crystal	symmetry	case	functional	remark	result
the gas-phase dissociation Ga(allyl)Me2⁻ → GaMe2⁻ + allyl	-	-	ωB97M-V//ωB97X-D3(BJ)	not checked against measurements	D(0 K) 1.64 eV
hydroxylated rutile SnO2(110), with 4.7 terminal OH and 4.7 bridging OH per nm², after replacing 9.3 OH per nm² by Cl	-	1.29 nm² cell	r2SCAN+rVV10	sensitive to the slab's thickness	mean Bader charge of added Cl bonded to 1 Sn -0.57 e; mean Cl-Sn bond length for added chlorine bonded to 1 Sn 2.330 Å
α-cristobalite SiO₂(101) surface with 4.9 single silanol groups per nm²	-	band of the O-H stretch of OH bonded to Si (the lower in wavenumber of 2 such; one mode per cell) at the reacting site before the step O-SiH2I* + H2O → O-SiH2(OH)* + HI (earlier: SiH2I2 binds at O-H and loses I as HI), 1.6 nm² cell	GGA-PBEsol	such values missed their lab check in r2SCAN+rVV10	wave number (harmonic) 3508 cm⁻¹
neutral C atom interacting with a neutral Ga atom in vacuum	-	lowest electronic state found, classical scattering by the repulsive part of the potential, by centre-of-mass energy	scalar-relativistic PBE0	not checked against measurements	momentum-transfer cross section at 100 eV 2.11 Å²; momentum-transfer cross section at 300 eV 1.15 Å²; momentum-transfer cross section at 1000 eV 0.547 Å²; momentum-transfer cross section at 3000 eV 0.226 Å²
gaseous Sb(CF3)2⁺	-	rearranged, cation of: bis(trifluoromethyl)antimony	ωB97M-V//ωB97X-D3(BJ)	-	2S+1 (ground state) 1
Si vacancy near the interface of SiO2 on 4H-SiC(11-20)	-	6.8 Å into the 4H-SiC from interface 2, at a site bonded to 4 C	r²SCAN	one site in one model; one charge is only metastable; the same calculation in HSE06 missed its lab check	thermodynamic charge-state transition energy (-3/-4) measured from the valence band top of 4H-SiC 2.85 eV
bare Ru(0001)	-	bis(2,4-dimethylpentadienyl)ruthenium adsorbed on a full inhibitor layer of bis(dimethylamino)dimethylsilane (bound by SiMe2(NMe2)2 → SiC6H17N2* + ½ H2; 1.9 per nm²), 1.57 nm² cell, gas at 10 Pa	transition-state theory on rev-vdW-DF2//r2SCAN+rVV10	not checked against measurements; with estimated vibrations	base-10 logarithm of the equilibrium fractional coverage of the intact adsorbate at 250 °C, without reactions -9.6
TiN (titanium nitride)	No. 225	V_N–I complex, I next to 6 Ti and 12 N	RPBE on rescaled r2SCAN geometries	not checked against measurements; the small cell strains the interstitial, raising its energy; the small cell strains the trapped impurity, raising its energy	interstitial I–vacancy binding energy without zero-point correction (positive = attractive) 5.81 eV; trapping energy of interstitial iodine at the vacancy (positive if trapping is favourable, including r2SCAN zero-point energy) 5.81 eV
Si(111) with an on-top H monolayer (one per top Si) in which F replaces H at an areal density of 2.6 nm⁻²	-	recoil ejection of SiF from the surface, kick along the outward normal to the group SiF as a whole, which has 3 Si-Si bonds to the surface and whose Si lies 1.62 Å below the highest atom, 1.15 nm² cell at 0 K, one trajectory after a recoil of 7.678 eV	r2SCAN molecular dynamics	-	force pulling the SiF fragment back toward the surface at 10.3 fs 3.77 eV/Å; force pulling the SiF fragment back toward the surface at 20.8 fs 4.87 eV/Å; force pulling the SiF fragment back toward the surface at 34.3 fs 2.67 eV/Å; force pulling the SiF fragment back toward the surface at 52.3 fs 1.16 eV/Å; force pulling the SiF fragment back toward the surface at 74.8 fs 1.23 eV/Å; force pulling the SiF fragment back toward the surface at 107.8 fs 0.60 eV/Å
H at the coincidence interface of Ru(0001) with N-terminated wurtzite AlN(000-1)	-	one solute atom per 0.76 nm², matched at 4:3 surface cells, rotated by 30°, AlN strained by 0.5% and 0.5%	GGA-PBEsol	the same calculation in r2SCAN missed its lab check; an idealized interface, with no sites tried inside the AlN; includes a transfer of charge that parted faces wouldn't have	Rice-Wang change in work of separation per solute atom, solute on the AlN fracture surface (negative if embrittling) -2.82 eV
P42/nmc-phase Hf₀.₅Zr₀.₅O₂ whose cation sites are 6.25% Al and whose O sites are 1.56% vacant, the vacancies compensating the dopant	-	clamped to the polar phase's (111) plane at -3% biaxial strain, in its own lowest orientation, one quasi-random Hf15Zr15Al2O63 cell	r2SCAN+rVV10	this method missed its lab check; the tetragonal cell is distorted, and is tetragonal only on average; functionals disagree widely	average low-frequency dielectric constant at constant strain 25.5; static ε^S_33 in the film frame, fourfold axis at ~55° to the film normal 23.1; smallest principal component of the clamped static dielectric tensor 17.2; middle eigenvalue of the static dielectric tensor at fixed strain 27.6; greatest principal value of the static relative permittivity tensor at zero strain change 31.6
bcc Mo(110)/H (12.5 atoms/nm²)/bcc Mo(110) interface	-	listed from the bottom up, close-packed rows parallel	r²SCAN	an idealized interface	Bader charge per area on the H (positive = electron loss) -5.5 e/nm²
wurtzite Al0.83Sc0.17N with Ga on 33.3% of the cation sites	-	stress-free, one quasi-random Al24Ga16Sc8N48 cell	DFT-LDA	the same calculation in r2SCAN+rVV10 missed its lab check	thickness-mode electromechanical coupling coefficient kt² 8.5 %
(01-12) GaF₃ at the fivefold site	-	reaction Ga(acac)* + F* + Sn(acac)2(g) → Ga(acac)2* + SnF(acac)(g) at a top Ga atom (originally bonded to 5 F), 2.01 nm² cell	ωB97M-V//r2SCAN+rVV10	not checked against measurements; a state may be metastable	reaction energy of the ligand's uptake -0.21 eV
the reaction Ni(acac)2* → Ni(CH3C(O)CHC(CH2)O)(acac)* + H* on Ni(111)	-	acac: acetylacetonate	harmonic transition-state theory on RPBE//rev-vdW-DF2	the reactant is unbound in this method, so this means little	log10 of the forward rate constant in s⁻¹ at 200 °C 10.5; log10 of the forward rate constant in s⁻¹ at 300 °C 11.1; log10 of the forward rate constant in s⁻¹ at 400 °C 11.5
Si-O hydrolysis of Si(OSiH₃)₂(NH₂)-OSiH₃ (SiON cluster model) by H2O(l)	-	3 further explicit waters, in pure water, associative path	ωB97M-V/C-PCM//B3LYP-D4	this method missed its lab check	Gibbs free energy of activation ΔG‡ at 25 °C for the greatest climb from the reactants or any previously reached minimum 91.4 kJ/mol; log10(k_Eyring/s⁻¹) per bond at 25 °C in pure water -3.2